SevenNet-l3i5 (machine-learned potential) run on Co2SiGe2 [P-3m1] (remark: without LO-TO splitting) finished: top zone-centre optical mode = 311 1/cm